Simulation summary

With r2SCAN+D3(BJ), we obtain for Mo₂S₅Se₃Ti₂ (Cm, no. 8) a mean distance from Mo to its 6 nearest neighbours of 2.461 Å. Calculations on TiTaRe2Mo2 (Imm2) (1 + 1 superlattice) with r2SCAN yield a mean distance from Mo to its 6 nearest neighbours of 2.592 Å.